Computed values

rhombohedral In7P3As4 in R3, no. 146, point defect Si_P, 1 in 6 | HSE06 (remark: doubtful) | total spin magnetic moment of the cell 0.250 Bohr magnetons | highest spin moment of any atom 0.043 Bohr magnetons
Ca5MnSe6 in C2/m, Sb substituting for Se (site 2 of 2), 1 in 18 | N12 | total spin magnetic moment of the cell 14 Bohr magnetons | highest spin moment of any atom 4.291 Bohr magnetons
NiB2SiO6 in R-3, Fe substituting for Ni, 1 in 7 | r2SCAN+rVV10 | total spin magnetic moment of the cell 16 Bohr magnetons | highest spin moment of any atom 3.594 Bohr magnetons
orthorhombic InGa3P3As in Amm2, no. 38, point defect V_As⁰, 32-atom cell | r2SCAN+D4 | total spin magnetic moment of the cell 0.984 Bohr magnetons | highest spin moment of any atom 0.100 Bohr magnetons
InVO4-V, point defect Te_In, 1 in 4 | r2SCAN+rVV10 | total spin magnetic moment of the cell 1 Bohr magnetons | highest spin moment of any atom 0.691 Bohr magnetons
Rb3PtH5 in P4/mbm, Au substituting for Pt, 1 in 4 | PBEsol | total spin magnetic moment of the cell 1 Bohr magnetons | highest spin moment of any atom 0.017 Bohr magnetons
tetragonal Cu8O7 in I-4m2, no. 119, point defect V_Cu⁰ (3-fold site), 30-atom cell | HSE06 (remark: doubtful) | total spin magnetic moment of the cell 4.999 Bohr magnetons | highest spin moment of any atom 0.699 Bohr magnetons
wurtzite GaP, point defect Te_Ga, 1 in 18 | DD-PBE0 (remark: doubtful) | total spin magnetic moment of the cell 1 Bohr magnetons
monoclinic Mg2HgZn2S5 in Cm, no. 8, point defect V_Mg⁰ (site 1 of 2), 30-atom cell | r2SCAN (remark: doubtful: the moment doesn't fit the electron count, so bands are partly filled on this k-mesh) | total spin magnetic moment of the cell 1.101 Bohr magnetons | highest spin moment of any atom 0.233 Bohr magnetons
orthorhombic InCu3Ga4O8 in Pmm2, no. 25, point defect V_Ga⁰ (site 1 of 2), 32-atom cell | r2SCAN+rVV10 (remark: doubtful: the moment doesn't fit the electron count, so bands are partly filled on this k-mesh) | total spin magnetic moment of the cell 0.812 Bohr magnetons | highest spin moment of any atom 0.143 Bohr magnetons
In2Ga2P3Sb in P1, Zn substituting for Ga (site 2 of 2), 1 in 8 | r2SCAN+D3(BJ)-ATM (remark: doubtful) | total spin magnetic moment of the cell 0.448 Bohr magnetons | highest spin moment of any atom 0.054 Bohr magnetons
monoclinic AlNbO4 in C2/m, no. 12, point defect Cd_Nb, 25% Cd | PBEsol | total spin magnetic moment of the cell 3 Bohr magnetons | highest spin moment of any atom 0.918 Bohr magnetons